DFT results

amorphous Ti₀.₈Sc₀.₂O₁.₃₈N₀.₃₅/GaN gate stack by r²SCAN with hybrid band edges (remark: a learned potential made the glass) => valence-edge offset (hole barrier) -0.039 eV
R3m Sb2TeSe2(0001) on Fd-3m C(110) by r²SCAN+rVV10 => minimum distance across the interface d_min 2.22 Å
rock salt-type SrO(001)–Ag(111) interface by r²SCAN+rVV10 => interfacial distance 2.87 Å
F-terminated diamond(001) covered by V₂AlC by r²SCAN with HSE06 band edges (remark: this method failed its lab check) => ΦBn 1.47 eV, ΦBp 3.83 eV